Computed values

LaCoZn3 in Pm-3m
functional: AM05
magnetic moment: 0.0 μB per atom